Q: What does r²SCAN ΔSCF give for an Al atom (bonded to 5 O at 1.80 to 2.06 Å and 1 N at 2.06 Å; 2.1 Å into the amorphous Al2O3 from the electrode's outer plane) in a stack of TiN(001)/a-Al2O3/TiN(001) stack (remark: atoms' shifts narrowly missed their lab check; one small model of the interface; the stack has a lower, rebuilt form; the shift's zero is unsure by a few tenths of an eV; the frozen core made Al's shifts 12% off in test molecules)?
A: The core-level Al 2p binding-energy shift (relative to the mean line 3 to 5.5 Å from the metal in the amorphous Al2O3) is -0.99 eV.

Q: What does CCSD(T)//ωB97X-D3(BJ) give for the gas-phase electron-impact dissociative ionization Ga(SH) + e⁻ → SH⁺ + Ga + 2e⁻ (remark: not checked against measurements)?
A: The thermochemical threshold energy at 0 K is 13.88 eV.

Task: estimate the DFT (r2SCAN) result for H in an interstitial position adjacent to substitutional Mg on the Ti site in anatase TiO2 (I4_1/amd, no. 141) (net charge -1 e).
Answer: Bader charge of O (one atom 3.2 Å from the defect's centre) -1.19 e, Bader charge of O (one atom 3.3 Å from the defect's centre) -1.18 e, Bader charge of Ti (one atom 3.7 Å from the defect's centre) 2.32 e, Bader charge of O (one atom 4.2 Å from the defect's centre) -1.18 e, Bader charge of Ti (one atom 4.3 Å from the defect's centre) 2.32 e and Bader charge of Ti (one atom 4.5 Å from the defect's centre) 2.31 e

Task: estimate the DFT (r2SCAN) result for an O atom (bonded to 2 In and 1 Zn; 3.57 Å from the defect) at an O vacancy holding one H (charge +1; as H on metal; the missing O was bonded to 3 In and 1 Zn; nearest metals Zn at 1.8 Å, In at 2.2 Å, In at 2.4 Å, In at 2.6 Å and In at 3.2 Å) in amorphous In-Ga-Zn-O (In:Ga:Zn = 2:1:2) (remark: not checked against measurements; a learned potential made the glass; without the cell's charged background, about 0.2 eV higher per unit of positive charge; with the core hole its sign may differ).
Answer: initial-state O 1s binding-energy shift (relative to its element's mean in the defect-free film) -0.13 eV and initial-state O 1s binding-energy shift (relative to the same atom without the defect) 0.08 eV

Task: estimate the transition-state theory on rev-vdW-DF2 with r²SCAN+rVV10's prefactor result for a single Mn adatom on bare AlN(10-10) (remark: the same calculation in r2SCAN+rVV10 missed its lab check on barriers; the search for paths was incomplete; a saddle lies slightly off the traced path; the prefactor is assumed, and may be tenfold off).
Answer: rate per path of hopping in the second easiest direction (25 °C) 3.7e-09 s⁻¹, rate per path of hopping in the second easiest direction (100 °C) 5.7e-05 s⁻¹, rate per path of hopping in the second easiest direction (250 °C) 3.4 s⁻¹ and rate per path of hopping in the second easiest direction (400 °C) 1500 s⁻¹

Task: estimate the TASK result for a Si dangling bond (backed by three Si) near the interface of HfO2/nitrided SiO2 on Si(001) (0.5 Å into the silicon from its lower (001) interface with SiO2 (interface 4)) (remark: one site in one model; the same calculation in HSE06 failed its lab check).
Answer: transition level above valence band of Si (0/-1) 0.79 eV

Q: What does transition-state theory on r²SCAN+rVV10 give for MoF6 adsorbed on a-HfO2 surface covered with fluorine at 6.7 atoms/nm² (surface cell area 1.19 nm², p = 10 Pa) (remark: not checked against measurements; includes a rearrangement of the surface; one patch of a glass that a learned potential made; the slab has a lower form)?
A: The log10 of the equilibrium fractional coverage by the intact molecule, ignoring reactions (250 °C) is 0.0.

Q: What does optB88-vdW//rev-vdW-DF2 give for O(ads) on Ru(0001) predosed with O to 13.8 atoms per nm² (simulation cell of 1.02 nm² in the surface plane) (remark: the same calculation in rev-vdW-DF2 missed its lab check on clean surfaces)?
A: The formation energy (against H2O(g) and H2(g)) is 1.08 eV and the change in adsorption energy from the clean surface (positive if weaker) is 1.77 eV.

Q: What does DFT (r2SCAN) give for NiAl (Pm-3m) (under a constant hydrostatic pressure of 4 GPa, in tension along [111], other stresses relaxed, stress and strain counted from the hydrostatic state) (remark: not checked against measurements; approximate; only a few wavevectors were tested)?
A: The true stress at the first instability (by a soft phonon) is 25.5 GPa and the engineering tensile strain at the first instability is 13.6 %.

Task: estimate the B2GP-PLYP-D3(BJ)//ωB97X-D3(BJ) result for the gas-phase dissociative ionization e⁻ + MoO2(OiPr) → MoO(OiPr) + O⁺ + 2 e⁻ (remark: not checked against measurements).
Answer: thermochemical threshold energy at 0 K 20.24 eV

Task: estimate the transition-state theory on optB88-vdW//r²SCAN+rVV10 result for MoO2Cl2 adsorbed on a full inhibitor layer of trimethoxy(propyl)silane (bound by Si(nPr)(OMe)3 → SiC5H13O2* + CH2O* + ½ H2; 2.0 per nm²), less one molecule per cell, on clean (110) surface of molybdenum (surface cell area 1.54 nm², p = 10 Pa) (remark: not checked against measurements; with estimated vibrations).
Answer: log10 of the equilibrium fractional coverage by the intact molecule, ignoring reactions (400 °C) 0.0

Task: estimate the ωB97M-V/C-PCM//B3LYP-D4 result for the aqueous cleavage of the Si-N bond of SiH2(NH2)-NHSiH3 (a cluster model of hydrogen-rich nitride or polysilazane) by water (helped by H3PO4) (3 further explicit waters, etchant at 1 mol/L, associative path) (remark: this method missed its lab check; probably overstates the barrier, as another protonated group would leave first; ωB97M-V's Si-N barriers are far below those from measured etch rates).
Answer: Gibbs energy barrier at 25 °C (largest rise from the reactants or any minimum reached first) 35.3 kJ/mol and log10 of the Eyring rate per bond in s⁻¹ (25 °C, 1 mol/L of etchant) 6.6